Crystal & Space group & Method & Volume per atom [Å³/atom] \\
\hline
Ce2 Ge3 In3 & P1 & DFT (r2SCAN) & 25.3 \\
Mg1 O9 W3 & P-3m1 & DFT (r2SCAN) & 12.9 \\
Au3 Ca1 Si1 & P4/nmm & DFT (r2SCAN) & 20.4 \\
Bi2 Mg2 Sr1 & P-3m1 & DFT (r2SCAN) & 32.1 \\